the gas-phase reaction VCl3(NCO) → VCl3 + NCO was studied in a collision-limit estimate on PBE0-D3(BJ) (remark: not checked against measurements), where its common logarithm of an upper bound on the high-pressure-limit rate constant in s⁻¹ at 200 °C equals -15.8, its common logarithm of an upper bound on the high-pressure-limit rate constant in s⁻¹ at 300 °C equals -9.8 and its common logarithm of an upper bound on the high-pressure-limit rate constant in s⁻¹ at 400 °C equals -5.7.
Within HSE06 on r²SCAN+rVV10 geometries, polar Pca2₁ HfO2 containing Ba on 3.12% of cation sites together with compensating O-site vacancies on 1.56% of O sites ((111) film, -2% biaxial strain, Hf31BaO63 SQS cell, homogeneous polarization switching via Pbcm with O crossing the cation planes) is found to have a calculated band gap E_g (at the transition state) of 5.20 eV.
The reaction O-H* + HfCl4 → O-HfCl3* + HCl at a full inhibitor layer of butanethiol (bound by BuSH + OH* → C4H9S* + H2O; 3.0 per nm²) on hydroxylated monoclinic ZrO2 (-111) surface with a bridging OH density of 4.5 nm⁻² (1.33 nm² supercell) was studied in HSE06-D3(BJ)//r²SCAN+rVV10 (remark: not checked against measurements), where its reaction energy including product desorption, relative to the separated reactants equals -1.40 eV.
N on O's site in amorphous In-Ga-Zn oxide (In:Ga:Zn = 3:1:2) (at an O site originally bonded to In at 2.08 Å, In at 2.09 Å, In at 2.12 Å) was studied in HISS (remark: a learned potential made the glass; not checked against measurements, and a related check on crystals missed; a single hole may be bound too weakly; one site in one model), where its effective two-electron correlation energy (U_eff) equals 1.22 eV.
Within r²SCAN + T-matrix and Boltzmann transport, Cd on C's site in C (Fd-3m) (charge +1, 3 unpaired electrons, no free-carrier scattering, 1e20 defects/cm³) (remark: this method missed its lab check on dopants that give free carriers; leaves out scattering by the defect's spin or reorientation) is found to have a κ_lat at 300 K with the defects modeled as pure mass disorder of 533 W m⁻¹ K⁻¹ and a κ_lat at 300 K with the defect modeled as a pure force-constant perturbation of 745 W m⁻¹ K⁻¹.
polar orthorhombic (Pca21) ZrO2 with B on 12.5% of the cation sites and compensating vacancies on 3.12% of the O sites (stress-free, one quasi-random Zr28B4O62 cell) was studied in r²SCAN+rVV10 (remark: the polar phase is strongly distorted), where its mean static relative permittivity at constant strain equals 23.6, its ε_a at fixed strain (static, long axis) equals 19.5, its static relative permittivity ε_r along the b axis at constant strain equals 23.3 and its static dielectric constant along the polar c axis at fixed strain equals 27.9.
Within ωB97M-V//r²SCAN+rVV10, the reaction O-H* + HfCp(NMe2)3 → O-Hf(C5H5)(NMe2)2* + HNMe2 (HfCp(NMe2)3 = (cyclopentadienyl)tris(dimethylamido)hafnium) at a full inhibitor layer of benzotriazole (bound by benzotriazole + OH* → C6H4N3* + H2O; 2.1 per nm²) on amorphous SiO2 with 4.1 OH per 100 Å² of surface (1.45 nm² supercell) (remark: not checked against measurements; from a constrained structure, not a true saddle; one patch of a glass that a learned potential made; the slab has a lower form; the top may be a constrained point on the way into the layer) is found to have an apparent barrier (transition state vs. separated reactants) of -0.82 eV and a transition-state destabilization by the inhibitor (positive if raised), inhibited minus uninhibited surface at their respective best sites of 0.89 eV.
Within LDA + Kubo-Greenwood on PBEsol geometries, randomly distributed O interstitials in TiSi2 (Cmcm) (mean over directions with stationary atoms, 3.0 defects for every 100 sites of the host lattice) (remark: not checked against measurements) is found to have a ρ_0 of 89.3 μΩ cm and a specific residual resistivity of the defects ρ_0/c of 29 μΩ cm per % of sites.
Within LDA on r²SCAN+rVV10 geometries, an isolated slab of 4 cation layers cleaved from bulk brookite TiO2 parallel to (010) (orientation given in the axes of a 9.2 × 5.4 × 5.1 Å cell, both faces clean) (remark: not checked against measurements) is found to have a surface energy per unit area (mean of both faces) of 1.18 J m⁻² and an abs. face-to-face vacuum-level offset of 0.00 eV.
The reaction O-H* + Hf(MeCp)2Me(OMe) → O-Hf(MeCp)2(OMe)* + CH4 (first ligand exchange) on hydroxylated α-Al2O3(0001), with 15.3 bridging OH per nm² (1.37 nm² cell) was studied in ωB97M-V//r²SCAN+rVV10 (remark: not checked against measurements), where its adsorption energy of the reactant before it reacts (negative values mean binding) equals -1.07 eV, its E_rxn (separated products vs. separated reactants) equals -1.26 eV, its overall reaction energy at the best site found, separated reactants to separated products equals -2.02 eV, its reaction energy ΔE, separated reactants → adsorbed products (before desorption) equals -1.52 eV and its energy required to desorb the gaseous product equals 0.26 eV.
Within LAK on r²SCAN geometries, an O atom (bonded to 1 In, 1 Ga and 1 Zn at 1.86 to 2.05 Å) in low-density a-InGaZnO4 model with ρ = 4.75 g·cm⁻³ (sample 2, generated by quenching, no defect introduced) (remark: such values missed their lab check; a learned potential made the glass) is found to have a nuclear quadrupole coupling constant C_Q of ¹⁷O of 4.28 MHz.
Within HSE06 (relaxed in HSE06), interstitial Cl in amorphous In-Ga-Zn oxide (In:Ga:Zn = 5:1:6) (at a site where it rests at charge -1 as a chloride ion, with Cl bonded to Zn at 2.33 Å, Zn at 2.47 Å, Zn at 2.65 Å, Fermi level at the conduction band minimum, against ½Cl2) (remark: a learned potential made the glass; not checked against measurements; one site in one model) is found to have a formation energy of the defect in the -1 charge state of -0.28 eV.